Simulation summary

crystal; space group; method; remark; hole mass (harmonic mean over directions) [m_e]
SrZrP2O8; C2/m; PBEsol+U; doubtful; 5.415
Hf₂Al₂O₇; #12; DFT (PBEsol); -; 1.651